Computed values

Ti3Co2NiSi3 [Cm]; GAM (remark: doubtful: it includes the strain energy of another functional's geometry); ΔE_f: -0.1 eV per atom
Pt2Si [I4/mmm], +3.6% biaxial strain in the (100) plane; HSE06; density of states N(E) averaged over approximately E_F ± 0.2 eV: 0.204 states/eV per atom; average Fermi velocity: 13.09 10⁵ m/s; strain energy: 24.91 meV atom⁻¹; average in-plane stress (tensile positive): 6.654 GPa